{"compound": "Mg8PtBi2", "space_group": "C2/m", "method": "r²SCAN", "per-atom electron population of the occupied Pt(5d) states": 9.5, "centroid of the occupied Pt 5d PDOS (EF = 0) [eV]": -3.44, "per-atom electron population of the occupied Bi(6s) states": 1.9, "centroid of the occupied Bi 6s PDOS (EF = 0) [eV]": -11.22, "per-atom electron population of the occupied Bi(6p) states": 4.8, "centroid of the occupied Bi 6p PDOS (EF = 0) [eV]": -2.70}
{"compound": "Ba2FeSbSe5", "space_group": "Pnma", "method": "r²SCAN+rVV10", "per-atom electron population of the occupied Sb(5p) states": 2.5, "per-atom electron population of the occupied Se(4p) states": 4.9, "occupied Se 4p band center relative to the valence band maximum [eV]": -2.07}
{"compound": "Ca2Pd3GaGe4", "space_group": "P-4m2, #115", "method": "r²SCAN", "per-atom electron population of the occupied Pd(4d) states": 9.3, "centroid of the occupied Pd 4d PDOS (EF = 0) [eV]": -3.61, "per-atom electron population of the occupied Ga(4s) states": 1.1, "centroid of the occupied Ga 4s PDOS (EF = 0) [eV]": -7.03, "per-atom electron population of the occupied Ga(4p) states": 2.3, "centroid of the occupied Ga 4p PDOS (EF = 0) [eV]": -4.24}
{"compound": "C15H16O4S", "space_group": "P-1, #2", "method": "r²SCAN+rVV10", "per-atom electron population of the occupied C(2p) states": 2.8, "occupied C 2p band center relative to the valence band maximum [eV]": -4.93, "per-atom electron population of the occupied H(1s) states": 0.7, "occupied H 1s band center relative to the valence band maximum [eV]": -5.50, "per-atom electron population of the occupied O(2p) states": 4.5, "occupied O 2p band center relative to the valence band maximum [eV]": -4.52}